BiIn4Te3 (I4/mmm), sulfur interstitial
functional: r²SCAN+rVV10
remark: with the framework broken
binding energy of a single interstitial S atom: -0.33 eV

ScNi4Ge2 (P42/mnm), sulfur interstitial
functional: r2SCAN
binding energy of a single interstitial S atom: -1.04 eV
effective volume of one added sulfur atom: 15.5 Å3
change in the cell's net magnetic moment due to a single sulfur interstitial: 0.00 μ_B